Calculated properties

With rev-vdW-DF2, we obtain for NaAuTe [Pmma] an E_f of -0.5 eV atom⁻¹.
With r²SCAN, we obtain for YFe2Ge2 [I4/mmm] a ρ_calc of 6.87 g/cm^3, an energy relative to competing phases of -28 meV/atom, an energy of cohesion of 4.72 eV atom⁻¹ and a density of states at the Fermi level of 0.32 per eV per atom.
With r²SCAN, we obtain for LiPdO2 [C2/m] a net magnetic moment μ of 0.0 μB per atom.
With r²SCAN, we obtain for PtSc2MoO6 [Cmmm] a ρ_calc of 6.79 g/cm^3, an energy relative to competing phases of 334 meV/atom and an energy of cohesion of 6.10 eV atom⁻¹.
With r2SCAN+U, we obtain for CsCoF4 [P4/nmm] a net magnetic moment μ of 0.0 μB per atom.
With r2SCAN+rVV10, we obtain for CuHgPS4 [Pna21] a calculated band gap E_g of 1.1 eV.
Calculations on MgZrN2 [I-42d] with r²SCAN yield a ρ_calc of 4.17 g/cm^3 and an energy of cohesion of 5.67 eV atom⁻¹.
With the learned potential PET-OMATPES, at its own relaxed structure and not DFT's, we obtain for MgV2Te2Se [Ama2] a mean atomic volume of the MLFF-optimized structure of 22.78 A^3/atom, a MLIP formation energy (MLIP-relaxed structures) of -0.818 eV atom⁻¹ and a MLIP energy above competing phases (MLIP-relaxed structures) of 55 meV/atom.
With r²SCAN, we obtain for 1T-tin disulfide an average volume per atom of 24 A^3/atom.
With r2SCAN+rVV10, we obtain for Zr3N3SF [R-3m] an E_f of -2.3 eV atom⁻¹.
Calculations on NiCo2FeSe4 [I-4] (transition: Curie) with PBE linear response, mean field yield a T_C^MFA (linear response) of 566 K.
With GGA-PBE, we obtain for PbSb2O6-type calcium metaantimonate [P-31m] a ρ_calc of 5.03 g/cm^3, an energy relative to competing phases of -102 meV/atom and an energy of cohesion of 4.74 eV atom⁻¹.
With r2SCAN+U, we obtain for CdNiF5 [P-1] an average volume per atom of 13 A^3/atom.
Calculations on V5IrBe2 [P-4m2] with r²SCAN yield a calculated band gap E_g of 0.0 eV.
Calculations on Mn3CuSi4 [R3] with r²SCAN yield a net magnetic moment μ of 0.5 μB per atom.
With r²SCAN, we obtain for ScPtIn [P-62m] (no spin) a shear modulus of 36 GPa and a Young modulus of 99 GPa.